Calculated properties

Task: estimate the r²SCAN+rVV10 with HSE06 band edges result for an interstitial Cl atom in GeAsSe (Pnna, #52) (remark: a lower state may be missing; such peaks were too low in GaN).
Answer: emission peak energy for radiative hole capture in charge state -1 0.75 eV

Q: What does ωB97X-D3(BJ) give for gaseous MnF3⁺ (quartet, cation of: manganese trifluoride)?
A: The harmonic vibrational frequency of mode 1 of 6 (ascending order) is 88 cm⁻¹, the harmonic vibrational frequency of mode 2 of 6 (ascending order) is 200 cm⁻¹, the harmonic vibrational frequency of mode 3 of 6 (ascending order) is 201 cm⁻¹, the harmonic vibrational frequency of mode 4 of 6 (ascending order) is 792 cm⁻¹, the harmonic vibrational frequency of mode 5 of 6 (ascending order) is 913 cm⁻¹ and the harmonic vibrational frequency of mode 6 of 6 (ascending order) is 915 cm⁻¹.

Task: estimate the r²SCAN+rVV10 result for a surface Hf atom (bonded to 6 O; 3.3 Å below the surface's top heavy atom; one of 4 alike) of am-HfO<sub>2</sub> with a surface OH concentration of 6.7 per nm² (remark: one small patch, and a learned potential made the glass).
Answer: d<sub>min</sub>(Hf–O) 1.95 angstrom and length of the longest hafnium–oxygen bond 2.23 angstrom

Q: What does r²SCAN+rVV10 give for a top Hf atom (originally bonded to 6 F) carrying 2 acac (the surface has 2 F fewer) on HfF<sub>4</sub>(100) surface (1.52 nm² cell) (remark: a state may be metastable)?
A: The atoms-in-molecules (AIM) Bader charge of Hf is 2.91 e, the total net charge on the ligands (Bader) is -1.14 e, the Δz(Hf), outward positive is 0.01 angstrom, the length of the shortest bond between Hf and a surface atom is 2.07 angstrom and the no. of Hf-surface bonds left is 5.

Q: What does DFT-HSE06 give for missing O atom with 2 H atoms added, near the boundary of amorphous HfO<sub>2</sub> on amorphous InGaZnO<sub>4</sub> (6.3 Å into the amorphous InGaZnO4 from interface 1) (remark: one site in one model; one charge is only metastable; the passivant doesn't stay bonded at the defect; a nearby site is lower; a lower state of another sort isn't counted; includes a wider rearrangement of the stack; this method missed its lab check)?
A: The thermodynamic transition level ε(+4/+3) relative to the valence band maximum of amorphous InGaZnO<sub>4</sub> is 3.69 eV.

Task: estimate the B3LYP-D4/C-PCM with no outer waters result for aqueous [CeF(OH)(H2O)5]⁺ (distorted capped trigonal prismatic, doublet).
Answer: length of the O–H bond to the most positive H atom 0.971 angstrom, E<sub>ZPE</sub> 338.4 kJ mol⁻¹ and coordination number of Ce 7

Q: What does ωB97X-D3(BJ) give for the gas-phase silylation Al(CH3)2Cl + SiHCl3 → Al(SiCl3)(CH3)Cl + CH4?
A: The molar reaction entropy Δ<sub>r</sub>S at T = 298 K and p = 1 bar is -17.6 J/(mol K) and the ΔZPE_rxn is 3.8 kJ mol⁻¹.

Q: What does B2GP-PLYP-D3(BJ)//ωB97X-D3(BJ) give for the gas-phase dissociative electron attachment e⁻ + VMe → V + CH3⁻ (remark: not checked against measurements; a ground state's spin is unsure)?
A: The minimum energy thermochemically required for the reaction at 0 K is 2.14 eV.